Calculated properties

| formula | space group | theory | calculated layer band gap [eV] |
|---|---|---|---|
| SnVI4 | C2/m, No. 12 | HSE06 | 2.72 |